Simulation summary

According to r²SCAN+rVV10, CsCu4As2 [P63/mmc] has a magnetic moment of 0.00 μB/atom.
At the r²SCAN+rVV10 level, CsNdTe₄ [P4/nbm, #125] (remark: 4f moments left out) shows a magnetic moment of 0.00 μB/atom.
At the r2SCAN meta-GGA level, Cs4Bi5Te10 [R-3m] (remark: the magnetic order is undecided) shows a magnetic moment of 0.04 μB/atom.
According to r2SCAN meta-GGA, RaPd₂P₂ [I4/mmm, #139] has a magnetic moment of 0.00 μB/atom.
At the r2SCAN meta-GGA level, LiCuSnF6 [P312] shows a magnetic moment of 0.00 μB/atom.
At the r2SCAN meta-GGA level, Ba₂IrPtGa₂ [P2₁, #4] shows a magnetic moment of 0.00 μB/atom.
At the r2SCAN meta-GGA level, NpCu₂Si₂ [I4/mmm, #139] (remark: the magnetic order is undecided) shows a magnetic moment of 0.00 μB/atom.
According to r2SCAN meta-GGA, La₂Co [I4/mcm, #140] has a magnetic moment of 0.00 μB/atom.
According to r²SCAN+rVV10, Tl₂MgS₂ [Ibam, #72] has a magnetic moment of 0.00 μB/atom.
According to r2SCAN meta-GGA, MgGaB3 [R-3m] has a magnetic moment of 0.00 μB/atom.
At the r2SCAN meta-GGA level, InGaO₃ II shows a magnetic moment of 0.00 μB/atom.
At the DFT (PBE) level, RbTa₂Se₄ [P-6m2, #187] shows a magnetic moment of 0.00 μB/atom.
According to DFT (PBEsol), ZrIrZn [Pnma] has a magnetic moment of 0.00 μB/atom.
At the r²SCAN+rVV10 level, Hg₂PdCl₇ [P-1, #2] shows a magnetic moment of 0.00 μB/atom.
At the r²SCAN+rVV10 level, cadmium iodate [Cmc2₁, #36] shows a magnetic moment of 0.00 μB/atom.
According to r²SCAN+D4, YBiO₂Cl₂ [P4/nmm, #129] has a magnetic moment of 0.00 μB/atom.
At the r²SCAN+rVV10 level, Na₃DyCl₆ [P2₁/c, #14] (remark: 4f moments left out) shows a magnetic moment of 0.00 μB/atom.
At the r2SCAN meta-GGA level, wurtzite zinc sulfide shows a magnetic moment of 0.00 μB/atom.
According to r²SCAN+rVV10, Pd3TlH [Pm-3m] has a magnetic moment of 0.00 μB/atom.
According to r²SCAN+rVV10, cadmium metastannate [Pnma, #62] has a magnetic moment of 0.00 μB/atom.
According to DFT (PBE), Ba₂NbMo₃P₄ [P4₂/mcm, #132] has a magnetic moment of 0.00 μB/atom.
According to r2SCAN meta-GGA, Rh3Si2Te4 [P21/c] has a magnetic moment of 0.00 μB/atom.
According to r2SCAN meta-GGA, barium hexafluoroiridate(IV) [R-3, #148] (remark: the magnetic order is undecided) has a magnetic moment of 0.12 μB/atom.
According to r2SCAN meta-GGA, pseudo-Ruddlesden–Popper Li₂SrNb₂O₇ [Cmc2₁, #36] has a magnetic moment of 0.00 μB/atom.
According to r2SCAN meta-GGA, RaRh₂Ge₂ [I4/mmm, #139] has a magnetic moment of 0.00 μB/atom.
According to r2SCAN meta-GGA, Y2MgSn2 [P4/mbm] has a magnetic moment of 0.00 μB/atom.
According to r2SCAN meta-GGA, Ba₃Gd₄O₉ [R3, #146] has a magnetic moment of 0.00 μB/atom.
At the r2SCAN meta-GGA level, MoGeSi [P4/nmm, #129] shows a magnetic moment of 0.00 μB/atom.
At the r2SCAN meta-GGA level, KPt₂Ga₂ [P-3m1, #164] shows a magnetic moment of 0.00 μB/atom.
According to DFT (PBE), Th5Sn3 [P63/mcm] has a magnetic moment of 0.00 μB/atom.
According to r2SCAN meta-GGA, NaOH [Pbcm] has a magnetic moment of 0.00 μB/atom.
At the r2SCAN meta-GGA level, Ca2Rh2Al [Immm] shows a magnetic moment of 0.00 μB/atom.